First-principles data

Crystal  Space group  Functional  Result
Mg3Hg2ZnS6  P3m1  PET-MAD-S 1.6 (machine-learned potential)  elastic constant C44 16.85 GPa; Poisson's ratio (Hill average) 0.354; longitudinal speed of sound in a polycrystal 4.401 km/s; transverse speed of sound in a polycrystal 2.092 km/s; elastic Debye temperature 245.4 K
Al₆P₅As  P4̄m2, tetragonal  PET-MAD-S 1.6 (machine-learned potential)  elastic constant C44 60.52 GPa; Poisson's ratio (Hill average) 0.250; Vickers hardness (empirical estimate) 6.994 GPa; longitudinal speed of sound in a polycrystal 7.324 km/s; transverse speed of sound in a polycrystal 4.227 km/s; elastic Debye temperature 507.1 K
InGa₅Sb₆  P3m1, trigonal  PET-OMat-S+D3(BJ) (machine-learned potential)  elastic constant C44 21.76 GPa; Poisson's ratio (Hill average) 0.280; Vickers hardness (empirical estimate) 3.759 GPa; longitudinal speed of sound in a polycrystal 3.839 km/s; transverse speed of sound in a polycrystal 2.121 km/s; elastic Debye temperature 226.8 K
ZnHfN₂  I4̄2d, tetragonal  PET-MAD-S 1.6 (machine-learned potential)  elastic constant C44 80.17 GPa; Poisson's ratio (Hill average) 0.337; longitudinal speed of sound in a polycrystal 5.099 km/s; transverse speed of sound in a polycrystal 2.526 km/s; elastic Debye temperature 356.1 K
BSiPN4  R3  MACE-MPA-0 (machine-learned potential)  elastic constant C44 28.05 GPa; Poisson's ratio (Hill average) 0.324; longitudinal speed of sound in a polycrystal 9.866 km/s; transverse speed of sound in a polycrystal 5.037 km/s; elastic Debye temperature 734.8 K
Y₃SeS₂  P3̄m1, trigonal  PET-OMAD-S (machine-learned potential)  elastic constant C44 74.80 GPa; Poisson's ratio (Hill average) 0.312; longitudinal speed of sound in a polycrystal 5.154 km/s; transverse speed of sound in a polycrystal 2.692 km/s; elastic Debye temperature 324.1 K
In₃TePS  P3m1, trigonal  SevenNet-l3i5 (machine-learned potential)  elastic constant C44 25.36 GPa; Poisson's ratio (Hill average) 0.316; longitudinal speed of sound in a polycrystal 3.732 km/s; transverse speed of sound in a polycrystal 1.938 km/s; elastic Debye temperature 222.7 K
K₂Zn₂AsSb  P6̄m2, hexagonal  PET-OMat-S (machine-learned potential)  elastic constant C44 11.22 GPa; Poisson's ratio (Hill average) 0.208; longitudinal speed of sound in a polycrystal 3.744 km/s; transverse speed of sound in a polycrystal 2.273 km/s; elastic Debye temperature 240.5 K
Cd₂SnS₃  P3̄m1, trigonal  PET-OMAD-S (machine-learned potential)  elastic constant C44 33.52 GPa; Poisson's ratio (Hill average) 0.321; longitudinal speed of sound in a polycrystal 4.319 km/s; transverse speed of sound in a polycrystal 2.220 km/s; elastic Debye temperature 268.5 K
CdZn₄STe₄  I4̄, tetragonal  Stillinger-Weber (force field)  elastic constant C44 31.17 GPa; Poisson's ratio (Hill average) 0.325; longitudinal speed of sound in a polycrystal 4.338 km/s; transverse speed of sound in a polycrystal 2.209 km/s; elastic Debye temperature 244.1 K
Ti3TaAl2N2  P3m1  PET-MAD-S 1.6 (machine-learned potential)  elastic constant C44 136.7 GPa; Poisson's ratio (Hill average) 0.190; longitudinal speed of sound in a polycrystal 6.908 km/s; transverse speed of sound in a polycrystal 4.273 km/s; elastic Debye temperature 591.9 K
Sc2MoO6  I-42m  PET-OMat-S (machine-learned potential)  elastic constant C44 48.22 GPa; Poisson's ratio (Hill average) 0.332; longitudinal speed of sound in a polycrystal 7.148 km/s; transverse speed of sound in a polycrystal 3.586 km/s; elastic Debye temperature 517.2 K
CaLaPdAg  F4̄3m, cubic  GGA-PBEsol  elastic constant C44 22.26 GPa; Drude plasma energy (mean over directions) 4.579 eV; resistivity times mean free path, ρλ (mean over directions) 12.76 10⁻¹⁶ Ω m²; Poisson's ratio (Hill average) 0.345; longitudinal speed of sound in a polycrystal 3.650 km/s; transverse speed of sound in a polycrystal 1.777 km/s
Hg₇Se₆Te  R3m, rhombohedral  GGA-PBEsol  elastic constant C44 12.17 GPa; Poisson's ratio (Hill average) 0.371; longitudinal speed of sound in a polycrystal 2.918 km/s; transverse speed of sound in a polycrystal 1.320 km/s; elastic Debye temperature 143.3 K
LiHfIrSi  F4̄3m, cubic  GGA-PBEsol  elastic constant C44 109.4 GPa; Poisson's ratio (Hill average) 0.298; longitudinal speed of sound in a polycrystal 4.946 km/s; transverse speed of sound in a polycrystal 2.653 km/s; elastic Debye temperature 362.5 K
CaMgZnAl  F4̄3m, cubic  GGA-PBEsol  elastic constant C44 45.31 GPa; Poisson's ratio (Hill average) 0.244; longitudinal speed of sound in a polycrystal 5.159 km/s; transverse speed of sound in a polycrystal 3.000 km/s; elastic Debye temperature 361.6 K
CaLa2SiN  P4/mmm  PET-MAD-S 1.6 (machine-learned potential)  elastic constant C44 49.11 GPa; Poisson's ratio (Hill average) 0.239; longitudinal speed of sound in a polycrystal 5.193 km/s; transverse speed of sound in a polycrystal 3.042 km/s; elastic Debye temperature 348.0 K
TiPdNiIn  F4̄3m, cubic  GGA-PBEsol  elastic constant C44 62.91 GPa; Poisson's ratio (Hill average) 0.401; longitudinal speed of sound in a polycrystal 4.807 km/s; transverse speed of sound in a polycrystal 1.951 km/s; elastic Debye temperature 266.6 K
MoIr₄Al₅  P4/mmm, tetragonal  MACE-MPA-0 (machine-learned potential)  elastic constant C44 119.0 GPa; Poisson's ratio (Hill average) 0.324; longitudinal speed of sound in a polycrystal 5.412 km/s; transverse speed of sound in a polycrystal 2.761 km/s; elastic Debye temperature 384.4 K
magnesium germanium nitride  I4̄2d, tetragonal  PET-OMat-S (machine-learned potential)  elastic constant C44 131.6 GPa; Poisson's ratio (Hill average) 0.264; longitudinal speed of sound in a polycrystal 7.643 km/s; transverse speed of sound in a polycrystal 4.331 km/s; elastic Debye temperature 624.9 K
MgYPdAg  F4̄3m, cubic  r2SCAN meta-GGA  elastic constant C44 15.68 GPa; Poisson's ratio (Hill average) 0.400; longitudinal speed of sound in a polycrystal 3.961 km/s; transverse speed of sound in a polycrystal 1.616 km/s; elastic Debye temperature 200.7 K
CaCuN  P4₂/mmc, tetragonal  PET-MAD-S 1.6 (machine-learned potential)  elastic constant C44 41.32 GPa; Poisson's ratio (Hill average) 0.275; longitudinal speed of sound in a polycrystal 6.248 km/s; transverse speed of sound in a polycrystal 3.482 km/s; elastic Debye temperature 465.9 K
Sc₃TiRh₂  P4mm, tetragonal  PET-OMat-S (machine-learned potential)  elastic constant C44 45.79 GPa; Poisson's ratio (Hill average) 0.327; longitudinal speed of sound in a polycrystal 4.639 km/s; transverse speed of sound in a polycrystal 2.354 km/s; elastic Debye temperature 296.0 K
ZrAgIn₂  P4/mmm, tetragonal  MACE-MPA-0 (machine-learned potential)  elastic constant C44 59.54 GPa; Poisson's ratio (Hill average) 0.275; longitudinal speed of sound in a polycrystal 4.222 km/s; transverse speed of sound in a polycrystal 2.351 km/s; elastic Debye temperature 281.3 K
Ag₂Al₇  P3̄1m, trigonal  PET-OMat-S (machine-learned potential)  elastic constant C44 25.37 GPa; Poisson's ratio (Hill average) 0.368; longitudinal speed of sound in a polycrystal 4.952 km/s; transverse speed of sound in a polycrystal 2.262 km/s; elastic Debye temperature 297.1 K
Hf₂GaC  R3̄m, rhombohedral  SevenNet-l3i5 (machine-learned potential)  elastic constant C44 60.08 GPa; Poisson's ratio (Hill average) 0.305; longitudinal speed of sound in a polycrystal 4.277 km/s; transverse speed of sound in a polycrystal 2.266 km/s; elastic Debye temperature 296.5 K
CuAlSn2O6  R3  MACE-MPA-0 (machine-learned potential)  elastic constant C44 54.47 GPa; Poisson's ratio (Hill average) 0.327; longitudinal speed of sound in a polycrystal 6.362 km/s; transverse speed of sound in a polycrystal 3.226 km/s; elastic Debye temperature 479.6 K
NbNi3Si4  R3  MACE-MPA-0 (machine-learned potential)  elastic constant C44 54.27 GPa; Poisson's ratio (Hill average) 0.366; longitudinal speed of sound in a polycrystal 6.064 km/s; transverse speed of sound in a polycrystal 2.791 km/s; elastic Debye temperature 401.6 K
RhPdCuAl  F4̄3m, cubic  GGA-PBEsol  elastic constant C44 113.0 GPa; Poisson's ratio (Hill average) 0.321; longitudinal speed of sound in a polycrystal 5.694 km/s; transverse speed of sound in a polycrystal 2.926 km/s; elastic Debye temperature 414.2 K
KLaSTe  R3m  PET-MAD-S 1.6 (machine-learned potential)  elastic constant C44 20.27 GPa; Poisson's ratio (Hill average) 0.243; longitudinal speed of sound in a polycrystal 3.743 km/s; transverse speed of sound in a polycrystal 2.180 km/s; elastic Debye temperature 223.2 K
Lu₂N  I4₁/amd, tetragonal  PET-OMat-S (machine-learned potential)  elastic constant C44 52.87 GPa; Poisson's ratio (Hill average) 0.249; longitudinal speed of sound in a polycrystal 3.913 km/s; transverse speed of sound in a polycrystal 2.263 km/s; elastic Debye temperature 280.1 K
KSrSb  P4/nmm, tetragonal  PET-OMat-S (machine-learned potential)  elastic constant C44 2.68 GPa; Poisson's ratio (Hill average) 0.335; longitudinal speed of sound in a polycrystal 2.729 km/s; transverse speed of sound in a polycrystal 1.359 km/s; elastic Debye temperature 128.1 K